Measurements on ZrO2 (phase not stated) find an electron affinity of 2.5 eV. At the r2SCAN meta-GGA level, a (100) slab of ZrO2 (No. 29) (10.4 Å thick) shows an electron affinity χ of 3.64 eV. Measurements on GeTe (R3m) find an electron affinity of 4.2 eV (2e+20 carriers per cm³, from Al-Al2O3-GeTe junction, tunnelling). According to DFT-LDA, a (001) slab of GeTe (No. 62) (8.5 Å thick) has an electron affinity χ of 4.10 eV. At the SCAN level, a two-dimensional crystal of ordered Sn0.5Ge0.5Se (No. 11) (3 ML) (remark: doubtful) shows an electron affinity χ of 3.52 eV. In experiments on PbSe (Fm-3m), the electron affinity is 4.2 eV. At the HSE06@PBE level, a sheet of PbSe (Cmcm) (2 layers) shows an electron affinity χ of 3.22 eV. According to DFT (PBE), the (101) surface of ThCr2Si2-type BaRu2As2 (I4/mmm) (4.0 Å film) has an electron affinity χ of 4.14 eV. At the DFT-LDA level, a (11-20) slab of Ga2Al2N3P (No. 156) (6.6 Å thick) shows an electron affinity χ of 4.06 eV. According to revPBE, a (100) slab of ordered PbSe0.75Te0.25 (No. 12) (14.3 Å thick) (remark: doubtful: the cells may differ in a second way, such as a distortion that only some of them made, so their differences needn't come from the stated change) has an electron affinity χ of 3.95 eV. According to rev-vdW-DF2, a two-dimensional crystal of SnGeSSe (No. 11) (2 ML) (remark: doubtful: the k-points may have missed a band edge, or a crossing of bands) has an electron affinity χ of 4.01 eV. At the DFT-LDA level, a (100) slab of NaN3 (No. 12) (17.7 Å thick) shows an electron affinity χ of 1.80 eV. At the PBE+D3(BJ) level, the (11-20) surface of Al2PAs (R3m) (6.0 Å film) shows an electron affinity χ of 5.08 eV. According to HSE06@PBE, a (11-20) slab of InAlPAs (No. 156) (10.3 Å thick) has an electron affinity χ of 3.72 eV. Measurements on PbS (Fm-3m) find an electron affinity of 4.6 eV (300 K). According to HSE06 hybrid DFT, a (110) slab of galena (PbS) (12.7 Å thick) has an electron affinity χ of 3.24 eV. At the DFT-LDA level, a two-dimensional crystal of ordered GaSe0.5S0.5 (No. 160) (4 ML) (remark: doubtful) shows an electron affinity χ of 4.88 eV. According to rev-vdW-DF2, a two-dimensional crystal of matlockite-type PbFBr (1-layer) has an electron affinity χ of 4.34 eV. According to DFT (PBE), the (11-20) surface of ScGaO3 (R3c) (5.2 Å film) has an electron affinity χ of 3.81 eV. According to r2SCAN+D4, a (11-20) slab of InGa2AsSb2 (No. 156) (4.4 Å thick) has an electron affinity χ of 3.81 eV. According to DFT-LDA, a (001) slab of CdCl2 (No. 58) (5.8 Å thick) has an electron affinity χ of 5.23 eV. According to r2SCAN+D3(BJ), a two-dimensional crystal of GaTeCl (No. 58) (3 ML) has an electron affinity χ of 4.22 eV. At the PBE+U+D3(BJ) level, the (110) surface of Cu4OS (P-43m) (9.6 Å film) shows an electron affinity χ of 4.96 eV. At the DFT (PBEsol) level, a two-dimensional crystal of GeSb2SeTe3 (+1% in-plane biaxial strain) (remark: doubtful) shows an electron affinity χ of 4.10 eV. According to DFT (PBE), a two-dimensional crystal of ordered SnS0.5Se0.5 (No. 26) (3 ML) (remark: doubtful) has an electron affinity χ of 3.79 eV. According to r2SCAN meta-GGA, the (010) surface of Cd3SeTe2 (Imm2) (6.7 Å film) has an electron affinity χ of 3.79 eV. At the DFT-LDA level, a (110) slab of rock-salt LiH (5.7 Å thick) shows an electron affinity χ of 1.55 eV. According to SCAN, a (11-20) slab of hexagonal-diamond Ge (No. 194) (4.0 Å layer with hydrogen surface passivation) has an electron affinity χ of 2.55 eV.